Calculated properties

We ran ωB97M-V//ωB97X-D3(BJ) on gaseous Co(CO)(NO)(thf) (name: carbonyl(nitrosyl)(tetrahydrofuran)cobalt) (remark: not checked against measurements; spin-contaminated) and found that its vertical ionization potential is 6.62 eV, its adiabatic IE is 6.31 eV and its adiabatic electron affinity (anion is a weakly bound complex of fragments) is 0.79 eV.

We ran B2GP-PLYP-D3(BJ)//ωB97X-D3(BJ) on gaseous Se(NH2)(NHtBu) (name: amido(tert-butylamido)selenium) (remark: not checked against measurements) and found that its vertical ionization potential is 8.42 eV.

We ran B2GP-PLYP-D3(BJ)//ωB97X-D3(BJ) on gaseous CoCp(CO)(OH2) (name: aqua(carbonyl)(cyclopentadienyl)cobalt) (remark: not checked against measurements; a ground state's spin is unsure; spin-contaminated) and found that its vertical ionization potential is 6.68 eV, its adiabatic IE is 6.01 eV and its adiabatic electron affinity (anion is a weakly bound complex of fragments) is 1.10 eV.

We ran CCSD(T)//ωB97X-D3(BJ) on gaseous CuCl(C2Me2) (name: (2-butyne)chlorocopper) (remark: not checked against measurements) and found that its vertical ionization potential is 9.25 eV, its adiabatic IE is 9.18 eV, its adiabatic electron affinity Eea is 0.50 eV and its vertical detachment energy of the anion is 2.21 eV.

We ran PBE0-D3(BJ)//ωB97X-D3(BJ) on gaseous MnCp(CO)(N2) (name: carbonyl(cyclopentadienyl)(dinitrogen)manganese) (remark: not checked against measurements; a ground state's spin is unsure) and found that its vertical ionization potential is 6.71 eV, its adiabatic IE is 6.29 eV, its vertical EA is 0.59 eV and its adiabatic electron affinity Eea is 0.91 eV.

We ran B2GP-PLYP-D3(BJ)//ωB97X-D3(BJ) on gaseous Mg(NCO)2 (name: bis(isocyanato)magnesium) (remark: not checked against measurements; this method's vertical and adiabatic electronic energies are in an impossible order, so at least one is poor) and found that its vertical ionization potential is 10.59 eV and its adiabatic IE is 10.70 eV.

When gaseous FeI3 (name: iron triiodide) is calculated with r2SCAN-D4//ωB97X-D3(BJ) (remark: not checked against measurements; this method's vertical and adiabatic electronic energies are in an impossible order, so at least one is poor), the vertical ionization potential is 8.89 eV and the adiabatic IE with rearrangement upon ionization is 9.55 eV.

When gaseous S(NEt2)2 (name: bis(diethylamido)sulfur) is calculated with r2SCAN-D4//ωB97X-D3(BJ) (remark: not checked against measurements), the vertical ionization potential is 7.68 eV and the adiabatic IE is 6.67 eV.

We ran r2SCAN-D4//ωB97X-D3(BJ) on gaseous BCl2(iPr-amd) (name: dichloro(N,N'-diisopropylacetamidinato)borane) (remark: not checked against measurements) and found that its vertical ionization potential is 7.97 eV, its adiabatic IE is 7.72 eV, its adiabatic electron affinity Eea is 0.22 eV and its vertical detachment energy of the anion is 1.55 eV.

We ran r2SCAN-D4//ωB97X-D3(BJ) on gaseous CoCp(NMe3) (name: (cyclopentadienyl)(trimethylamine)cobalt) (remark: not checked against measurements) and found that its vertical ionization potential is 5.68 eV and its adiabatic IE is 5.63 eV.

We ran PBE0-D3(BJ)//ωB97X-D3(BJ) on gaseous MnCp(CO)2(NCMe) (name: (acetonitrile)dicarbonyl(cyclopentadienyl)manganese) (remark: not checked against measurements) and found that its vertical ionization potential is 6.36 eV and its negative-ion vertical detachment energy (ion made up of loosely held fragments) is 2.11 eV.

When gaseous TeMe(OtBu) (name: (tert-butoxo)(methyl)tellurium) is calculated with B2GP-PLYP-D3(BJ)//ωB97X-D3(BJ) (remark: not checked against measurements), the vertical ionization potential is 7.71 eV, the adiabatic IE is 7.38 eV, the adiabatic electron affinity Eea is 0.52 eV and the vertical detachment energy of the anion is 1.54 eV.

When gaseous MnCp(C2Me2)(CO) (name: (2-butyne)(carbonyl)(cyclopentadienyl)manganese) is calculated with r2SCAN-D4//ωB97X-D3(BJ) (remark: not checked against measurements; a ground state's spin is unsure), the vertical ionization potential is 6.24 eV, the adiabatic IE is 6.10 eV, the adiabatic electron affinity Eea is 0.67 eV and the vertical detachment energy of the anion is 1.65 eV.